* bond cleavage in gaseous GaI3⁻ yielding GaI2⁻ and a neutral I atom: ωB97M-V//ωB97X-D3(BJ) (remark: not checked against measurements) ΔE of dissociation at 0 K 1.65 eV
* gas-phase dissociation RhCp(PH3)⁺ → RhCp⁺ + PH3: ωB97M-V//ωB97X-D3(BJ) (remark: not checked against measurements) ΔE of dissociation at 0 K 1.85 eV